Relaxed structures from a DFT study of interstitial H near the interface of amorphous La2O3 on amorphous HfO2

They can include metastable forms and reference structures, such as a clean host or a free molecule. Learned potentials proposed many of the starting structures, and made any amorphous part.

A periodic cell (HHf40La36O134, charge -1), relaxed in r2SCAN:
211
Lattice="11 0 0 0 11 0 0 0 24.8596" pbc="T T T"
La 1.988 9.169 0.114
O 4.442 6.183 0.274
O 8.293 2.175 0.363
La 1.276 4.685 0.353
Hf 9.7 7.12 0.365
O 0.605 7.371 0.908
La 7.63 10.574 0.946
O 0.72 10.826 0.881
La 4.355 1.971 1.089
O 8.853 8.515 1.446
O 0.324 3.03 1.491
La 7.569 4.384 1.47
O 5.883 8.593 1.594
O 9.512 5.62 1.714
O 2.899 8.579 2.089
O 5.996 0.632 2.252
O 3.605 3.917 2.265
La 4.045 6.111 2.848
La 0.712 0.807 2.985
O 6.375 5.759 3.02
O 3.222 0.897 3.065
O 9.428 0.146 3.347
La 4.539 9.847 3.258
La 7.678 7.753 3.444
La 0.805 8.013 3.401
O 8.141 3.491 3.534
La 10.559 4.322 3.67
O 1.559 5.909 3.826
La 7.529 1.25 4.035
La 3.401 2.883 4.442
O 0.88 2.617 4.513
O 9.729 7.865 4.476
O 6.606 9.502 4.513
O 1.085 10.091 4.541
O 3.927 8.139 4.931
O 4.275 4.994 5.011
O 5.713 2.288 5.236
La 6.587 4.533 5.316
La 9.861 10.117 5.73
O 7.299 6.724 5.807
O 9.947 4.413 5.861
O 8.502 0.973 6.199
La 2.602 6.452 6.324
La 2.655 10.718 6.355
O 0.661 7.689 6.531
O 2.762 2.175 6.595
La 9.586 6.602 6.647
La 5.653 8.307 6.551
La 0.404 2.745 6.904
O 5.073 10.549 7.096
O 0.483 10.96 7.263
La 6.58 1.287 7.464
O 1.594 4.652 7.67
O 9.094 8.83 7.658
O 6.489 3.67 7.755
O 3.064 8.794 7.849
O 4.314 5.867 7.896
La 3.922 3.532 8.209
H 2.819 0.616 8.458
La 0.689 8.887 8.561
O 9.562 5.966 8.967
O 5.849 8.194 9.093
O 0.329 2.516 9.348
O 4.885 1.542 9.445
La 4.319 10.12 9.397
O 7.503 0.156 9.515
La 7.628 4.795 9.521
La 8.037 8.869 9.703
La 0.626 5.034 9.906
La 4.022 6.711 9.978
O 1.734 7.123 10.009
La 9.709 0.898 10.151
O 2.011 10.252 10.217
O 2.87 3.982 10.318
O 10.201 9.523 10.435
La 2.099 1.479 10.506
O 8.608 3.057 10.514
O 5.819 4.148 11.117
La 6.306 1.818 11.274
O 3.95 8.603 11.608
O 7.89 5.855 11.759
La 1.273 8.843 11.849
O 8.455 1.037 12.199
O 0.145 1.338 12.186
O 3.811 1.535 12.267
O 10.804 6.974 12.329
O 0.967 4.574 12.405
O 4.392 5.894 12.357
O 7.597 9.441 12.354
La 3.179 3.845 12.716
La 9.6 3.178 12.821
Hf 6.349 5.133 12.815
La 8.705 7.592 13.083
O 7.21 3.281 13.323
Hf 4.236 7.691 13.343
O 2.019 10.611 13.354
O 6.045 0.748 13.59
O 2.236 7.439 13.609
O 6.246 7.154 13.671
Hf 8.011 10.854 13.65
Hf 0.766 6.091 13.807
Hf 3.869 0.345 13.941
Hf 0.408 0.573 14.106
O 9.884 9.855 14.12
O 4.458 9.435 14.444
O 5.247 4.342 14.475
O 9.629 1.567 14.572
O 1.413 2.225 14.617
O 10.599 4.5 14.704
O 7.928 5.816 14.844
Hf 6.309 2.414 14.941
O 2.417 4.971 14.858
O 4.219 1.954 15.034
O 10.346 7.206 15.003
O 7.679 8.939 15.437
O 4.484 7.038 15.492
O 7.527 0.741 15.67
Hf 6.58 7.094 15.743
Hf 1.157 3.654 15.94
O 2.786 10.863 15.955
O 8.086 3.314 16.062
Hf 4.142 4.863 16.106
Hf 9.414 5.383 16.148
Hf 9.756 8.881 16.055
O 0.023 0.002 16.186
Hf 3.995 9.095 16.427
O 5.18 0.013 16.539
Hf 9.319 1.421 16.659
O 5.473 2.988 16.854
O 2.933 3.4 16.865
O 0.431 5.638 16.864
O 8.74 7.162 17.049
Hf 6.879 10.229 17.063
Hf 3.797 1.499 17.159
O 10.712 2.889 17.162
O 5.96 5.548 17.195
O 2.266 8.353 17.172
O 5.8 8.421 17.238
O 8.878 10.415 17.43
Hf 1.48 10.322 17.548
O 3.362 6.009 17.626
O 10.886 8.897 17.73
Hf 7.125 3.636 17.858
O 1.88 1.35 18.054
O 8.779 4.855 18.055
O 7.929 1.795 18.202
Hf 1.447 6.592 18.276
O 3.519 10.269 18.298
O 1.447 4.498 18.998
Hf 4.86 6.249 18.95
O 6.297 10.303 19.008
O 10.15 1.029 19.128
O 4.65 1.674 19.139
Hf 0.605 2.617 19.158
Hf 8.916 6.5 19.186
O 8.5 8.488 19.223
Hf 9.884 9.988 19.329
O 6.874 6.499 19.638
O 10.881 6.931 19.638
O 0.96 10.265 19.566
O 4.492 4.55 19.817
O 7.068 3.411 19.866
Hf 4.51 10.777 19.95
O 2.744 6.637 20.072
O 4.809 7.937 20.079
Hf 6.716 8.605 20.166
O 9.976 3.285 20.314
Hf 8.474 1.844 20.351
O 1.753 2.598 20.83
Hf 5.292 2.831 20.782
Hf 2.46 4.677 20.809
O 8.522 10.738 20.796
O 3.189 9.648 21.175
O 9.094 5.851 21.292
O 10.368 9.089 21.25
O 5.772 9.937 21.424
O 0.675 5.2 21.501
Hf 1.254 9.926 21.48
O 6.74 1.668 21.635
O 4.157 1.052 21.656
Hf 3.648 7.642 21.846
O 7.606 7.935 21.816
O 3.76 3.503 22.004
Hf 10.845 7.012 21.951
Hf 10.141 4.033 22.279
O 6.148 4.236 22.299
O 9.118 2.187 22.414
O 1.569 8.106 22.436
Hf 7.385 5.936 22.506
O 3.017 5.841 22.576
Hf 8.598 9.562 22.555
O 1.105 0.435 22.674
O 5.41 6.687 22.676
Hf 2.505 2.011 22.796
Hf 5.021 10.706 23.133
O 0.679 3.124 23.357
O 8.425 4.388 23.427
O 9.748 8.09 23.394
Hf 7.282 2.561 23.494
Hf 4.537 4.779 23.602
O 10.647 5.747 23.668
O 4.138 8.816 23.657
O 6.73 9.438 23.847
O 9.095 10.742 23.983
O 3.377 0.577 24.122
O 6.072 0.991 24.2
O 3.102 3.384 24.337
O 7.442 6.619 24.452
La 10.501 1.443 24.572
Hf 5.719 7.757 24.664
O 5.869 3.635 24.761

A periodic cell (HHf40La36O134, charge -1), relaxed in r2SCAN:
211
Lattice="11 0 0 0 11 0 0 0 24.8596" pbc="T T T"
La 1.995 9.138 0.138
O 8.306 2.168 0.333
La 1.242 4.707 0.313
O 4.473 6.162 0.277
Hf 9.726 7.108 0.36
O 0.631 7.334 0.914
O 0.756 10.833 0.853
La 7.678 10.567 0.958
La 4.368 1.958 1.109
La 7.596 4.381 1.391
O 8.845 8.481 1.432
O 0.37 3.01 1.499
O 9.592 5.545 1.645
O 5.883 8.559 1.601
O 2.928 8.544 2.103
O 6.008 0.588 2.264
O 3.78 3.884 2.355
La 4.183 6.104 2.835
La 0.752 0.807 2.96
O 6.524 5.773 2.988
O 3.234 0.921 3.059
O 9.346 0.154 3.19
La 4.551 9.846 3.248
O 8.129 3.418 3.443
La 7.74 7.76 3.462
La 0.925 7.911 3.512
La 10.547 4.242 3.616
O 1.586 5.741 3.903
La 7.524 1.222 4.021
O 1.096 10.073 4.442
La 3.432 2.972 4.494
O 9.782 7.807 4.478
O 6.519 9.377 4.539
O 0.88 2.542 4.57
O 4.516 5.146 4.922
O 3.724 8.235 5.015
La 6.775 4.498 5.255
O 5.642 2.288 5.359
O 9.706 4.392 5.744
La 9.924 10.078 5.721
O 7.368 6.639 5.893
O 8.459 0.875 6.156
La 2.547 6.184 6.328
O 0.851 7.9 6.305
La 2.597 10.101 6.273
O 2.6 3.778 6.543
La 5.602 8.059 6.585
La 9.746 6.562 6.684
La 0.444 2.993 6.915
O 5.05 10.322 7.157
O 0.561 10.713 7.25
La 6.587 1.091 7.434
O 9.191 8.843 7.591
H 2.68 1.426 7.7
O 0.623 5.286 7.743
O 4.335 5.761 7.918
O 6.571 3.46 7.962
O 3.125 8.487 8
La 4.176 3.469 8.242
La 0.666 8.747 8.57
O 9.271 6.416 9.138
O 5.952 8.032 9.114
O 0.369 2.505 9.234
La 4.425 9.889 9.44
O 7.488 0.201 9.5
O 4.656 1.331 9.54
La 7.603 4.858 9.582
La 8.16 8.735 9.626
La 0.33 5.099 10.033
La 3.85 6.576 9.989
O 2.109 10.284 10.01
La 9.704 0.958 10.145
O 2.836 4.096 10.242
O 1.621 7.107 10.152
La 2.179 1.514 10.28
O 10.259 9.606 10.394
O 9.048 3.4 10.535
O 5.801 4.095 11.095
La 6.16 1.749 11.288
O 3.91 8.566 11.589
La 1.265 8.906 11.806
O 7.868 5.798 11.856
O 8.373 1.14 12.127
O 0.126 1.339 12.157
O 3.75 1.553 12.275
O 10.755 7.04 12.34
O 7.612 9.489 12.332
O 0.906 4.616 12.439
O 4.333 5.854 12.371
La 3.064 3.826 12.719
La 9.545 3.251 12.847
Hf 6.282 5.103 12.829
La 8.637 7.616 13.103
O 7.136 3.259 13.322
Hf 4.194 7.674 13.34
O 1.992 10.604 13.357
O 6.002 0.733 13.572
O 2.192 7.487 13.604
Hf 8.021 10.925 13.606
O 6.199 7.138 13.669
Hf 0.724 6.151 13.816
Hf 3.831 0.342 13.945
Hf 0.38 0.601 14.058
O 9.85 9.873 14.098
O 4.419 9.425 14.43
O 9.568 1.535 14.531
O 5.207 4.336 14.497
O 1.36 2.261 14.592
O 10.571 4.54 14.721
Hf 6.263 2.403 14.949
O 2.381 4.997 14.859
O 7.887 5.817 14.875
O 4.181 1.948 15.038
O 10.306 7.229 15.015
O 7.653 8.919 15.444
O 4.44 7.037 15.489
O 7.492 0.724 15.647
Hf 6.534 7.089 15.747
Hf 1.117 3.679 15.94
O 2.757 10.864 15.949
O 8.049 3.286 16.049
Hf 9.732 8.924 16.048
Hf 4.1 4.868 16.111
O 10.989 0.002 16.167
Hf 9.393 5.427 16.16
Hf 3.96 9.094 16.42
O 5.151 0.01 16.529
Hf 9.283 1.422 16.636
O 5.44 2.981 16.864
O 2.896 3.399 16.856
O 0.412 5.65 16.877
Hf 6.849 10.219 17.049
O 8.735 7.181 17.074
Hf 3.77 1.497 17.163
O 10.686 2.877 17.152
O 5.93 5.548 17.196
O 2.236 8.355 17.173
O 5.761 8.417 17.235
O 8.845 10.424 17.428
Hf 1.45 10.329 17.542
O 3.342 6.017 17.636
O 10.859 8.917 17.726
Hf 7.104 3.631 17.849
O 8.751 4.858 18.045
O 1.854 1.349 18.053
O 7.917 1.792 18.192
Hf 1.432 6.598 18.288
O 3.495 10.273 18.292
O 1.431 4.499 18.997
Hf 4.843 6.248 18.957
O 6.274 10.296 19
O 10.138 1.022 19.147
O 4.624 1.667 19.138
Hf 0.588 2.619 19.158
Hf 8.896 6.504 19.182
O 8.484 8.49 19.231
Hf 9.871 9.984 19.334
O 6.858 6.498 19.639
O 10.865 6.942 19.642
O 0.951 10.255 19.567
O 4.472 4.545 19.818
O 7.047 3.399 19.854
Hf 4.49 10.77 19.948
O 2.73 6.635 20.082
O 4.795 7.936 20.082
Hf 6.702 8.608 20.171
Hf 8.46 1.835 20.34
O 9.953 3.292 20.295
O 1.737 2.6 20.827
Hf 5.275 2.824 20.778
Hf 2.447 4.67 20.811
O 8.496 10.727 20.796
O 3.177 9.641 21.178
O 9.085 5.844 21.286
O 10.358 9.092 21.252
O 5.758 9.935 21.424
O 0.662 5.199 21.492
Hf 1.245 9.926 21.484
O 6.724 1.655 21.623
O 4.145 1.048 21.657
O 7.601 7.926 21.814
Hf 10.836 7.012 21.938
Hf 3.636 7.637 21.854
O 3.747 3.497 22.01
Hf 10.129 4.025 22.259
O 6.139 4.227 22.283
O 9.113 2.174 22.391
O 1.558 8.103 22.439
Hf 7.376 5.926 22.492
O 3.002 5.835 22.589
Hf 8.591 9.553 22.557
O 1.101 0.446 22.665
O 5.401 6.679 22.67
Hf 2.505 2.007 22.807
Hf 5.018 10.702 23.138
O 0.671 3.128 23.35
O 8.417 4.373 23.411
O 9.75 8.082 23.394
Hf 7.277 2.54 23.474
Hf 4.535 4.769 23.6
O 10.637 5.741 23.652
O 4.14 8.809 23.664
O 6.74 9.428 23.845
O 9.114 10.73 23.977
O 3.38 0.579 24.12
O 6.082 0.975 24.202
O 3.097 3.39 24.361
O 7.449 6.6 24.439
La 10.511 1.434 24.565
O 5.872 3.615 24.738
Hf 5.738 7.755 24.659

A periodic cell (HHf40La36O134, charge +1), relaxed in HSE06:
211
Lattice="11 0 0 0 11 0 0 0 24.8596" pbc="T T T"
La 1.92 9.197 0.063
La 1.207 4.688 0.253
O 4.418 6.134 0.327
O 8.262 2.163 0.387
Hf 9.642 7.133 0.368
O 0.556 7.392 0.884
La 7.565 10.538 0.885
O 0.693 10.858 0.878
La 4.404 1.926 1.084
O 0.301 3.061 1.491
La 7.615 4.343 1.462
O 8.821 8.526 1.484
O 5.89 8.535 1.631
O 9.446 5.7 1.799
O 2.848 8.608 2.024
O 6.02 0.563 2.277
O 3.831 3.745 2.409
La 4.072 5.935 2.857
La 0.806 0.783 2.974
O 3.275 0.79 3.118
O 6.418 5.704 3.069
La 4.478 9.748 3.175
La 0.793 7.954 3.306
La 7.718 7.653 3.42
O 9.583 0.193 3.492
O 8.202 3.492 3.558
La 10.65 4.256 3.683
O 1.619 5.879 3.784
La 7.635 1.261 3.971
O 1.057 2.58 4.528
La 3.543 2.699 4.537
O 9.716 7.851 4.466
O 1.163 9.974 4.451
O 6.732 9.605 4.551
O 4.316 4.891 5.044
O 3.922 8.169 4.963
O 5.839 2.228 5.254
La 6.627 4.48 5.27
H 6.385 9.96 5.389
La 9.915 10.072 5.681
O 7.299 6.647 5.828
O 10.151 4.396 5.869
O 8.442 0.847 6.171
La 2.489 6.245 6.239
La 2.713 10.391 6.205
O 0.691 7.606 6.525
La 9.594 6.563 6.636
O 2.928 1.881 6.743
La 5.489 7.889 6.775
La 0.584 2.579 6.891
O 5.267 10.284 7.028
O 0.641 10.844 7.131
La 6.578 1.204 7.408
O 1.757 4.475 7.625
O 9.205 8.806 7.68
O 4.313 5.933 7.832
O 3.103 8.75 7.843
O 6.459 3.54 7.945
La 3.947 3.494 8.271
La 0.668 8.846 8.533
O 9.613 5.928 8.908
O 5.904 8.067 9.17
O 0.512 2.355 9.296
La 4.377 9.949 9.39
O 7.442 0.264 9.513
O 4.478 1.339 9.534
La 7.729 4.792 9.601
La 8.076 9.003 9.664
La 0.547 4.885 9.912
La 3.907 6.582 10.008
O 1.667 7.074 9.995
O 2.127 10.306 10.022
La 9.717 1.021 10.215
O 2.894 4.063 10.351
O 10.258 9.646 10.361
O 9.173 3.38 10.559
La 2.139 1.419 10.686
O 5.888 4.077 11.119
La 6.108 1.775 11.318
O 3.904 8.545 11.542
O 7.874 5.871 11.794
La 1.306 8.839 11.767
O 8.333 1.186 12.13
O 0.085 1.355 12.199
O 4.398 5.873 12.339
O 7.66 9.525 12.302
O 3.83 1.65 12.362
O 0.908 4.657 12.394
O 10.772 7.127 12.371
La 3.113 3.916 12.774
Hf 6.343 5.124 12.831
La 9.579 3.246 12.895
La 8.649 7.651 13.11
O 2.014 10.705 13.218
Hf 4.225 7.687 13.323
O 7.168 3.288 13.353
O 6.003 0.748 13.586
O 2.22 7.464 13.553
Hf 8.027 10.96 13.614
O 6.218 7.168 13.668
Hf 0.72 6.163 13.804
Hf 3.843 0.358 13.996
Hf 0.387 0.574 14.117
O 9.844 9.874 14.117
O 4.385 9.425 14.413
O 9.561 1.503 14.533
O 5.19 4.352 14.479
O 1.319 2.266 14.608
O 10.573 4.564 14.718
O 2.366 5.008 14.866
O 7.885 5.829 14.864
Hf 6.265 2.434 14.963
O 10.301 7.236 15.032
O 4.179 1.964 15.079
O 7.64 8.934 15.446
O 4.436 7.039 15.467
O 7.472 0.733 15.656
Hf 6.529 7.102 15.748
O 2.705 10.855 15.909
Hf 1.105 3.691 15.957
O 8.031 3.266 16.061
Hf 4.099 4.877 16.12
Hf 9.711 8.938 16.066
Hf 9.402 5.477 16.156
O 10.967 10.996 16.179
Hf 3.929 9.088 16.412
O 5.106 10.995 16.496
Hf 9.255 1.433 16.66
O 5.431 3.008 16.874
O 2.886 3.413 16.86
O 0.403 5.643 16.895
Hf 6.816 10.227 17.036
O 8.715 7.205 17.079
Hf 3.757 1.511 17.173
O 10.676 2.876 17.16
O 5.911 5.559 17.201
O 2.213 8.361 17.192
O 5.734 8.429 17.21
O 8.811 10.426 17.434
O 3.334 6.025 17.644
Hf 1.434 10.335 17.555
O 10.835 8.941 17.745
Hf 7.099 3.647 17.855
O 1.841 1.359 18.05
O 8.736 4.882 18.029
O 7.895 1.806 18.211
Hf 1.423 6.581 18.314
O 3.473 10.295 18.271
O 1.411 4.497 19.023
Hf 4.825 6.235 18.975
O 6.232 10.277 18.989
O 10.107 1.036 19.136
O 4.61 1.666 19.148
Hf 0.563 2.613 19.166
Hf 8.875 6.511 19.19
O 8.467 8.491 19.26
Hf 9.841 9.998 19.331
O 6.838 6.508 19.63
O 0.918 10.288 19.574
O 10.842 6.936 19.661
O 4.439 4.545 19.849
O 7.015 3.41 19.86
Hf 4.462 10.772 19.945
O 2.703 6.623 20.102
O 4.776 7.907 20.117
Hf 6.673 8.605 20.172
Hf 8.43 1.846 20.348
O 9.93 3.286 20.318
O 1.71 2.597 20.846
Hf 5.253 2.828 20.788
Hf 2.419 4.659 20.834
O 8.477 10.744 20.797
O 3.154 9.629 21.174
O 9.052 5.847 21.309
O 10.333 9.102 21.261
O 5.733 9.945 21.416
O 0.636 5.201 21.533
Hf 1.222 9.928 21.475
O 6.703 1.678 21.641
O 4.112 1.039 21.662
O 7.555 7.934 21.833
Hf 10.801 7.01 21.947
Hf 3.597 7.624 21.863
O 3.726 3.486 22.034
Hf 10.092 4.028 22.271
O 6.117 4.224 22.32
O 9.078 2.19 22.422
O 1.526 8.105 22.435
Hf 7.35 5.933 22.531
Hf 8.575 9.557 22.536
O 2.983 5.821 22.611
O 1.088 0.414 22.701
O 5.373 6.664 22.731
Hf 2.478 1.991 22.815
Hf 4.981 10.686 23.131
O 0.635 3.113 23.365
O 8.387 4.38 23.448
O 9.71 8.085 23.395
Hf 7.249 2.557 23.491
Hf 4.507 4.75 23.624
O 10.586 5.738 23.688
O 4.089 8.796 23.672
O 6.662 9.418 23.866
O 9.053 10.739 23.969
O 3.361 0.56 24.137
O 6.047 0.971 24.199
O 3.072 3.368 24.383
O 7.413 6.617 24.48
La 10.457 1.44 24.577
Hf 5.663 7.723 24.678
O 5.86 3.618 24.785

A periodic cell (HHf40La36O134, charge +1), relaxed in HSE06:
211
Lattice="11 0 0 0 11 0 0 0 24.8596" pbc="T T T"
La 1.945 9.126 0.109
O 4.435 6.179 0.292
O 8.287 2.18 0.369
La 1.22 4.647 0.351
Hf 9.636 7.092 0.354
O 0.556 7.339 0.908
La 7.58 10.567 0.909
O 0.716 10.81 0.886
La 4.367 1.971 1.093
O 8.838 8.513 1.446
O 0.288 3.003 1.528
La 7.53 4.33 1.506
O 5.876 8.596 1.575
O 9.415 5.64 1.775
O 2.864 8.53 2.076
O 5.978 0.624 2.275
O 3.637 3.854 2.312
La 4.031 6.076 2.81
La 0.68 0.74 2.974
O 6.33 5.748 3.027
O 3.175 0.866 3.227
La 4.527 9.807 3.188
La 0.743 7.904 3.325
O 9.415 0.144 3.435
La 7.685 7.708 3.394
O 7.985 3.418 3.596
La 10.484 4.257 3.694
O 1.509 5.808 3.776
La 7.52 1.154 4.082
La 3.15 2.945 4.425
O 9.71 7.83 4.492
O 6.63 9.487 4.46
O 1.033 9.973 4.484
O 0.794 2.55 4.554
O 3.973 8.154 4.91
O 4.209 4.954 5.012
O 5.489 2.095 5.317
La 6.489 4.573 5.306
La 9.852 10.047 5.703
H 5.143 1.295 5.755
O 7.257 6.676 5.782
O 9.931 4.366 5.868
O 8.466 0.91 6.247
La 2.61 10.65 6.165
La 2.629 6.479 6.327
La 5.72 8.43 6.454
O 0.643 7.592 6.617
O 2.69 2.003 6.687
La 9.569 6.547 6.659
La 0.347 2.686 6.961
O 5.157 10.73 7.008
O 0.531 10.937 7.161
O 6.341 3.717 7.626
O 1.608 4.551 7.638
La 6.812 1.361 7.739
O 9.093 8.78 7.66
O 3.089 8.92 7.689
O 4.212 5.852 7.902
La 3.839 3.511 8.175
La 0.707 8.948 8.507
O 9.553 5.734 8.923
O 5.871 8.135 9.019
La 4.431 10.109 9.289
La 7.555 4.694 9.424
O 4.546 1.484 9.483
O 0.259 2.495 9.479
O 7.163 10.888 9.604
O 8.02 2.547 9.716
La 8.027 8.81 9.707
La 0.684 5.065 9.863
O 1.79 7.188 9.944
La 4.076 6.709 9.959
O 2.145 10.425 10
La 9.663 0.879 10.258
O 2.859 4.015 10.329
O 10.264 9.594 10.337
La 2.086 1.526 10.713
O 5.887 4.118 11.124
La 6.197 1.79 11.285
O 3.986 8.632 11.544
O 7.989 5.818 11.741
La 1.413 8.873 11.741
O 8.417 1.181 12.184
O 0.108 1.337 12.244
O 4.484 5.932 12.296
O 10.877 7.143 12.338
O 3.831 1.679 12.351
O 0.937 4.647 12.398
O 7.729 9.502 12.362
La 3.215 3.976 12.718
Hf 6.44 5.141 12.803
La 9.733 3.175 13.021
La 8.751 7.629 13.097
O 2.061 10.706 13.234
O 7.288 3.316 13.345
Hf 4.308 7.726 13.3
O 2.305 7.462 13.518
O 6.058 0.776 13.596
O 6.304 7.183 13.639
Hf 8.068 10.937 13.657
Hf 0.795 6.176 13.793
Hf 3.903 0.396 13.973
O 9.908 9.891 14.148
Hf 0.463 0.538 14.181
O 5.263 4.365 14.444
O 4.443 9.457 14.411
O 9.638 1.526 14.591
O 1.33 2.281 14.62
O 10.619 4.567 14.715
O 2.425 5.017 14.847
Hf 6.331 2.463 14.949
O 7.953 5.852 14.855
O 10.368 7.245 15.013
O 4.236 1.988 15.071
O 4.507 7.055 15.438
O 7.694 8.964 15.439
O 7.529 0.762 15.674
Hf 6.592 7.128 15.729
O 2.74 10.884 15.903
Hf 1.171 3.712 15.97
O 8.095 3.304 16.075
Hf 4.165 4.896 16.093
Hf 9.762 8.931 16.083
Hf 9.446 5.468 16.167
O 0.018 10.998 16.214
Hf 3.978 9.118 16.398
O 5.149 0.015 16.497
Hf 9.308 1.446 16.724
O 5.487 3.035 16.854
O 2.953 3.436 16.851
O 0.454 5.66 16.873
Hf 6.858 10.25 17.044
O 8.767 7.213 17.067
Hf 3.805 1.531 17.165
O 10.72 2.916 17.16
O 5.964 5.583 17.188
O 2.263 8.382 17.179
O 5.782 8.451 17.193
O 8.855 10.419 17.439
O 3.379 6.04 17.614
Hf 1.485 10.349 17.576
O 10.89 8.938 17.764
Hf 7.134 3.673 17.863
O 1.888 1.387 18.042
O 8.781 4.899 18.046
O 7.897 1.816 18.217
Hf 1.466 6.607 18.299
O 3.516 10.315 18.265
O 1.448 4.507 19.002
Hf 4.859 6.253 18.958
O 6.276 10.296 18.994
O 10.123 1.058 19.051
O 4.654 1.686 19.14
Hf 0.601 2.631 19.161
Hf 8.919 6.527 19.205
O 8.501 8.506 19.257
Hf 9.874 10.014 19.333
O 6.87 6.519 19.637
O 0.941 10.339 19.589
O 10.887 6.939 19.652
O 4.477 4.561 19.831
O 7.055 3.435 19.869
Hf 4.498 10.791 19.946
O 2.74 6.641 20.072
O 4.805 7.934 20.085
Hf 6.704 8.618 20.171
O 9.969 3.276 20.325
Hf 8.456 1.862 20.356
O 1.736 2.614 20.843
Hf 5.282 2.849 20.787
Hf 2.453 4.679 20.818
O 8.538 10.771 20.806
O 3.174 9.645 21.148
O 9.091 5.865 21.299
O 10.37 9.101 21.259
O 5.755 9.955 21.416
O 0.668 5.2 21.522
Hf 1.249 9.94 21.487
O 6.732 1.692 21.639
O 4.141 1.055 21.656
Hf 3.634 7.652 21.843
O 7.594 7.951 21.826
O 3.747 3.503 22.02
Hf 10.845 7.011 21.958
Hf 10.13 4.033 22.286
O 6.126 4.242 22.321
O 9.105 2.194 22.428
O 1.564 8.117 22.441
Hf 7.372 5.941 22.5
Hf 8.613 9.561 22.549
O 3.02 5.847 22.569
O 1.109 0.434 22.698
O 5.4 6.696 22.694
Hf 2.496 2.017 22.809
Hf 5.007 10.719 23.132
O 0.654 3.113 23.387
O 8.404 4.396 23.416
O 9.749 8.087 23.4
Hf 7.274 2.574 23.497
Hf 4.514 4.78 23.611
O 10.625 5.731 23.685
O 4.111 8.828 23.657
O 6.702 9.448 23.846
O 9.077 10.733 23.994
O 3.386 0.605 24.141
O 6.066 0.994 24.21
O 3.08 3.398 24.362
O 7.435 6.628 24.445
La 10.481 1.423 24.566
Hf 5.7 7.757 24.64
O 5.849 3.627 24.787
